Calculations on Ga₂AlP₃ in P3m1 with HSE06@PBE yield a calculated band gap of 2.30 eV. Calculations on a (110)-oriented GaSb surface (6.5 Å film) with LDA yield a surface energy of 0.68 J/m². With GGA-PBEsol, we obtain for a neutral Ag vacancy in Na3Ag2Cl5 in Immm (30-atom cell) a mean outward shift of the defect site's first shell of neighbours of 0.184 Å and a largest shift of a host atom of 0.282 Å. Calculations on a (11-20)-oriented CdHgSSe surface in R3m (6.4 Å film) with GGA-PBEsol yield an electron affinity of 4.46 eV. With GGA-PBEsol, we obtain for a (110)-oriented InP surface (4.2 Å film) a mean distance to the nearest neighbour of 2.480 Å, a distance between the film's outermost nuclei of 2.563 Å and a shortest distance between two atoms of 2.480 Å. With GGA-PBEsol, we obtain for a (010)-oriented Ru₂CoNi₃Al₆ surface in Cmmm (12.5 Å film) a work function of 4.80 eV. Calculations on the neutral point defect Sb_Cd (4-fold site) in SrCd₂PSb in P3m1 (30-atom cell) with GGA-PBEsol yield a density of states within about 0.4 eV of the Fermi level of 0.139 states/eV per atom. With GGA-PBEsol, we obtain for the neutral point defect V_Co in rutile-type CoF₂ (24-atom cell) a largest spin moment on one atom of 2.814 μB. Calculations on a (100)-oriented TiSi surface in Cmmm (14.5 Å film) with GGA-PBE yield a mean distance to the nearest neighbour of 2.625 Å, a distance between the film's outermost nuclei of 12.78 Å and a shortest distance between two atoms of 2.595 Å. Calculations on a (110)-oriented thortveitite-type Mg₂As₂O₇ surface (15.5 Å film) with r²SCAN (remark: doubtful: the cells may differ in a second way, such as a distortion that only some of them made, so their differences needn't come from the stated change) yield an ionization potential of 8.00 eV. Calculations on Sb₂S₃ in P-3m1 with PBE+D3(BJ) yield a mean electron effective mass of 0.21 electron masses. Calculations on the neutral point defect V_B in AlBN₂ in P-4m2 (64-atom cell) with WC yield a net spin moment of the cell of 3 μB and a largest spin moment on one atom of 0.517 μB.